Task: estimate the DFT-PBE result for AlInSc2O6 in Cm (remark: doubtful: the cell and its end members may not have kept one structure).
Answer: mixing enthalpy with respect to C2/m InScO3 and C2/m AlScO3 82.28 meV per atom